| compound | system | method | remark | migration energy of the Pt–vacancy pair on Ru sites along [2-1-10] [eV] | migration energy of the Pt–vacancy pair on Ru sites along [01-10] [eV] |
|---|---|---|---|---|---|
| Pt diffusion along the coincidence interface of Ru(0001) with Ti-terminated TiN(111) | matched at 16:13 surface cells, rotated by 13.9°, TiN strained by 0.3% and 0.3% | RPBE | the same calculation in r2SCAN missed its lab check; an idealized interface | 2.25 | 2.25 |